Simulation summary

HISS gives Mn on Ga's site in wurtzite GaN [P63mc] (net spin 2 μB at charge +2 and 3 μB at charge +1) (remark: such values missed their lab check) a vertical optical emission energy, conduction band to defect, charge +2 before capture of 2.80 eV and a vertical optical ionization energy, hole to the valence band, initial charge state +2 of 1.26 eV.
HISS gives phosphorus substituting for oxygen in α-quartz SiO<sub>2</sub> [P3<sub>2</sub>21, #154] (net spin 0 μB at charge +5 and 1 μB at charge +4) (remark: it has rearranged away from the named sites; an unsure charge correction; such values missed their lab check) a vertical optical emission energy, conduction band to defect, charge +5 before capture of 3.83 eV, a vertical defect-to-conduction-band transition energy, initial charge +4 of 8.93 eV and a vertical optical ionization energy, hole to the valence band, initial charge state +5 of 5.14 eV.
DD-r2SCAN gives iridium substituting for silicon in 4H-SiC [P6<sub>3</sub>mc, #186] (on the hexagonal site of Si, net spin 1 μB at charge 0 and 2 μB at charge -1) (remark: such values missed their lab check) a vertical optical emission energy, conduction band to defect, charge 0 before capture of 0.75 eV, a vertical defect-to-conduction-band transition energy, initial charge -1 of 1.34 eV, a photon energy of vertical emission on hole capture at charge -1, if radiative of 2.16 eV and a vertical optical ionization energy, hole to the valence band, initial charge state 0 of 2.76 eV.
HSE gives the oxygen vacancy in monoclinic ZrO<sub>2</sub> [P2<sub>1</sub>/c, #14] (on the O site with 4 Zr neighbours at a mean 2.21 Å, net spin 1 μB at charge +1 and 0 μB at charge 0, in a metastable form at charge +1) (remark: such energies were too low in their lab check) a vertical optical emission energy, conduction band to defect, charge +1 before capture of 0.71 eV and a vertical defect-to-conduction-band transition energy, initial charge 0 of 2.50 eV.